Calculated properties

r2SCAN+rVV10 shifted to the HSE06 gap predicts that triclinic C28H20N2O4 (P-1, #2) has a refractive index (589 nm, 22° from c) of 1.70, a refractive index at 589 nm for light polarized at 28° to b of 2.00 and an index of refraction at 31° to the a-axis for a wavelength of 589 nm of 2.24. r2SCAN gives tetragonal Fe2MnTaC (P4/mmm, #123) an interband ε2 at 0.5 eV of 27, an interband ε2 at 0.75 eV of 32, an interband ε2 at 1 eV of 35, an interband ε2 at 1.25 eV of 26, an interband ε2 at 1.5 eV of 27 and an interband ε2 at 2 eV of 28. r2SCAN gives orthorhombic Sn3AuCa2 (Fmmm, #69) an interband ε2 at 0.5 eV of 29, an interband ε2 at 0.75 eV of 29, an interband ε2 at 1 eV of 22, an interband ε2 at 1.25 eV of 18, an interband ε2 at 1.5 eV of 17 and an interband ε2 at 2 eV of 27. r2SCAN+rVV10 gives triclinic C8H16N2O3 (P-1, #2) a CBM effective mass of 3.90 m_e. r2SCAN gives trigonal SrSiTeO6 (P312, #149) an O 2p electron count per atom (filled states) of 5.1 and an O 2p-band center vs. VBM (occupied states) of -2.04 eV. r2SCAN gives tetragonal IrMg3Sr (P4/nmm, #129) a ⟨ε2^inter⟩ (800–2500 nm) of 7.1. r2SCAN+U predicts that trigonal CuAsTeO6 (P-31c, #163) has a density of states at the Fermi level of 0.029 per eV per atom. r2SCAN predicts that monoclinic Y6CP2Se3 (C2/m, #12) has a density of states at the Fermi level of 0.30 per eV per atom. r2SCAN gives TiPtP (P-62m) a bandgap calculated with spin–orbit coupling (SOC) of 0.00 eV. r2SCAN gives monoclinic Ga8Pd3Ca3 (C2/m, #12) a Drude plasma frequency of 3.54 eV, a root-mean-square Fermi velocity of 5.54 ×10⁵ m/s, an interconnect figure of merit ρλ of 23.7 ×10⁻¹⁶ Ω m², a ħω_p,min of 2.54 eV, a maximum plasma frequency of 4.59 eV and a best-axis ρλ of 14.4 ×10⁻¹⁶ Ω m². HSE06 gives monoclinic CoZnSr3O6 (C2/c, #15) a theoretical direct gap Eg^dir of 2.97 eV. r2SCAN+rVV10 gives monoclinic MnTeS4 (P2/m, #10) a Mn 3d projected DOS at the Fermi level (states/eV per Mn atom) of 0.11, a Te 5s projected DOS at the Fermi level (states/eV per Te atom) of 0.002, a Te 5p projected DOS at the Fermi level (states/eV per Te atom) of 0.013 and a S 3p projected DOS at the Fermi level (states/eV per S atom) of 0.036.